Computed values

SCAN run on rhombohedral AlBi2FeO6 in R3, No. 146, +3% uniaxial strain along [0001], other dimensions held finished: net magnetic moment μ = 0.50 μB/atom
r2SCAN run on cubic La2MnO6Ti in Fm-3m, No. 225 finished: net magnetic moment μ = 0.10 μB/atom
PBEsol run on VNbO4 in I-4m2, +1% biaxial strain in the (100) plane, other dimensions held finished: net magnetic moment μ = 0.31 μB/atom
PBEsol run on ReNiAs in F-43m, on the lattice of ReNiSb finished: net magnetic moment μ = 0.62 μB/atom